Computed values

- moncheite (PtTe2), -1.5% (10-10) biaxial strain: DFT (PBE) lattice constant c 5.302 Å, density 9.813 g/cm³, mean distance to the nearest neighbour 2.714 Å, shortest distance from Pt to its first shell of neighbours 2.714 Å, longest distance from Pt to its first shell of neighbours 2.730 Å, strain normal to the (10-10) plane 0.898 % [measured: unstrained PtTe2 (Cd(OH)2 type, P-3m1): a = 4.026, c = 5.221 Å (293 K, X-ray powder diffraction); unstrained PtTe2 (CdI2 type, P-3m1): density 9.8 g/cm³ (single crystal, slightly Pt-deficient, trace S, hydrostatic weighing)]
- hcp Ag (space group P63/mmc): DFT (r2SCAN) (remark: without LO-TO splitting) highest zone-center phonon 166 cm-1
- δ-TiH2 (space group Fm-3m), -2.4% uniaxial strain along [111]: PET-MAD-S 1.6 (machine-learned potential) lowest optical phonon at the zone centre (negative if imaginary) 1132 cm⁻¹
- TiNbWN3 (space group P3m1): DFT-LDA calculated band gap 0.00 eV
- O1 Zn1, +3% strain along [0001], no Poisson relaxation: DFT (PBEsol) energy relative to the unstrained cell 6.862 meV/atom, uniaxial stress, positive in tension 6.452 GPa
- Al1 B2 N3 (space group Cm, no. 8): HSE06@PBE calculated smallest direct gap 4.832 eV
- Ga1 In1 P2 (space group Cm, no. 8), +0.5% (001) biaxial strain: DFT (PBEsol) longest distance from In to its first shell of neighbours 2.568 Å, strain normal to the (001) plane -0.409 %
- Cd1 S2 Zn1 (space group P3m1, no. 156): DFT (PBE) elastic Debye temperature 266.2 K